DFT results

formula & symmetry & functional & D(E) averaged from about 0.2 eV below to about 0.2 eV above E$_F$ [states/eV per atom] \\
\hline
WNbS$_2$Se$_2$ & Cm & PW91 & 0.493 \\